Calculated properties

the gas-phase reaction HfCpCl3 + cyclo[OSiH2OSiH2] → Hf(OSiH2OSiH2(cyclo[CHCHCHCHCH]))Cl3 (second reactant: a molecular model of a siloxane ring of two Si; surface modeled: silica) was studied in ωB97X-D3(BJ), where its Hirshfeld (stockholder) charge of hafnium in the product equals 0.70 e and its Hirshfeld (stockholder) charge on the silicon atom at the site of reaction in the product equals 0.42 e.